First-principles data

Formula, Symmetry, Case, Method, Remark, Result
MnS, R-3m, "Br atom occupying a S lattice site (BrS), 1 out of 14", r2SCAN, doubtful, net spin moment of the cell 0.000 μB; largest spin moment on one atom 4.275 μB
BaSr2Ti3O9, P-3m1, "neutral vacant O site (VO) (site 2 of 2), 30-atom supercell", r2SCAN, "doubtful: the moment doesn't fit the electron count, so bands are partly filled on this k-mesh", net spin moment of the cell 1.405 μB; largest spin moment on one atom 0.092 μB
PbFCl-type SmOCl, -, "neutral vacant O site (VO), 24-atom supercell", PBEsol, -, net spin moment of the cell 42 μB; largest spin moment on one atom 5.080 μB
pyrargyrite (Ag3SbS3), R3c, "Sn substituting for Sb, 1 in 6", LDA, doubtful, net spin moment of the cell 0.386 μB; largest spin moment on one atom 0.107 μB
rock-salt GaN, Fm-3m, "neutral native N interstitial (N_i), 32-atom supercell", LDA, "doubtful: the moment doesn't fit the electron count, so bands are partly filled on this k-mesh", net spin moment of the cell 0.556 μB; largest spin moment on one atom 0.130 μB
Cs2AgBiCl6 double perovskite, -, "Ti atom occupying a Bi lattice site (TiBi), 1 out of 4", HSEsol, -, net spin moment of the cell 1 μB; largest spin moment on one atom 0.900 μB
Cu2CdO4, I41/amd, "neutral vacant Cd site (VCd), 28-atom supercell", LDA, -, net spin moment of the cell 1.999 μB; largest spin moment on one atom 0.248 μB
Sr2TiSnO6, C2/m, "neutral vacant Sr site (VSr), 30-atom supercell", r2SCAN, doubtful, net spin moment of the cell 1.998 μB
AlN, -, "neutral vacant N site (VN) in a sheet, 32-atom supercell", optB88-vdW, -, net spin moment of the cell 1 μB; largest spin moment on one atom 0.280 μB
CdHgI4, P-4m2, "Te substituting for I (next to 2 Cd), 1 in 16", PBE+D4, -, net spin moment of the cell 1.006 μB; largest spin moment on one atom 0.395 μB
Ga8Se5S3, P3m1, "Zn substituting for Ga (site 7 of 8), 1 in 24", PBE+D3(BJ), doubtful, net spin moment of the cell 0.122 μB; largest spin moment on one atom 0.013 μB
Ti2NbVO8, P1, "neutral Nb-on-Ti antisite (Nb_Ti) (site 2 of 2), 36-atom supercell", LDA, "doubtful: the moment doesn't fit the electron count, so bands are partly filled on this k-mesh", net spin moment of the cell 5.698 μB; largest spin moment on one atom 1.115 μB
ScGa3Al2N6, P3m1, "Sn atom occupying an Al lattice site (SnAl) (site 2 of 2), dopant: Sn, 25%", HSE03, doubtful, net spin moment of the cell 0.250 μB; largest spin moment on one atom 0.054 μB
Mg2ZnS3, P-3m1, "Al atom occupying a Zn lattice site (AlZn), 1 out of 4", PBEsol, doubtful, net spin moment of the cell 0.327 μB; largest spin moment on one atom 0.044 μB
Pb2HfTiO6, Pmm2, "neutral Ti-on-Pb antisite (TiPb), 30-atom supercell", PBEsol, -, net spin moment of the cell 2 μB
Al5InN6, P2/m, "neutral vacant Al site (VAl) (site 2 of 3), 24-atom supercell", PBE, doubtful, net spin moment of the cell 0.913 μB
CrOCl, -, "neutral vacant Cl site (VCl) in a sheet, 24-atom supercell", vdW-DF-C09, -, net spin moment of the cell 25 μB; largest spin moment on one atom 3.204 μB
In3GaTe2Se2, P3m1, "Cl atom occupying a Se lattice site (ClSe) (next to 3 Ga), 1 out of 8", PBE+D3(BJ), doubtful, net spin moment of the cell 0.110 μB; largest spin moment on one atom 0.009 μB
LiH2N, C2, "S atom occupying a N lattice site (SN), 1 out of 8", WC, -, net spin moment of the cell 1 μB; largest spin moment on one atom 0.252 μB
MgZnSn2O6, R3, "In atom occupying a Sn lattice site (InSn) (site 2 of 2), 1 out of 8", PBEsol, doubtful, net spin moment of the cell 0.000 μB; largest spin moment on one atom 0.000 μB
WSeS, C2/m, "Sb atom occupying a Se lattice site (SbSe) (site 1 of 2), 1 out of 8", HSE06, doubtful, net spin moment of the cell 0.000 μB; largest spin moment on one atom 0.000 μB
Sc2GaAlO6, R3, "neutral vacant Sc site (VSc) (site 1 of 2), 40-atom supercell", PBE, -, net spin moment of the cell 3 μB; largest spin moment on one atom 0.422 μB
anatase HfO2, I41/amd, "neutral vacant Hf site (VHf), 30-atom supercell", r2SCAN, -, net spin moment of the cell 4 μB; largest spin moment on one atom 0.625 μB
willemite-II Si3N4, I-43d, "B atom occupying a Si lattice site (BSi), 1 out of 12", PW91, -, net spin moment of the cell 0.998 μB; largest spin moment on one atom 0.054 μB
Cd4SeTe3, R3m, "vanadium atom occupying a Cd lattice site (site 1 of 4), dopant: V, 25%", PBE, -, net spin moment of the cell 2.959 μB; largest spin moment on one atom 2.540 μB
GeSi5N8, R-3m, "C atom occupying a N lattice site (CN) (next to 4 Si), 1 out of 16", HSE06+D3(BJ), doubtful, net spin moment of the cell 1 μB
TaNb3N4, Pmm2, "neutral vacant Nb site (VNb) (site 1 of 3), 32-atom supercell", PBEsol, doubtful, net spin moment of the cell 0.219 μB; largest spin moment on one atom 0.023 μB
WMo2S6, Cm, "Bi substituting for Mo (site 2 of 2), 1 in 6", mBJ, "doubtful: the moment doesn't fit the electron count, so bands are partly filled on this k-mesh", net spin moment of the cell 0.800 μB; largest spin moment on one atom 0.147 μB
Ba2ZrTiO6, Fm-3m, "neutral vacant Ba site (VBa), 30-atom supercell", r2SCAN, doubtful, net spin moment of the cell 2 μB
HfSSe, P3m1, "Br substituting for S, 1 in 9", RPBE, doubtful, net spin moment of the cell 0.409 μB; largest spin moment on one atom 0.052 μB
Li2TaNbO6, R3, "neutral vacant Nb site (VNb), 40-atom supercell", LDA, -, net spin moment of the cell 5 μB; largest spin moment on one atom 0.945 μB
RbNaH2O2, Pm, "F atom occupying an O lattice site (FO) (5-fold site), ε_biaxial = +1%, strain plane (001) in the ordered-cell basis, F doping level 12.5%", PBE, doubtful, net spin moment of the cell 0.112 μB; largest spin moment on one atom 0.003 μB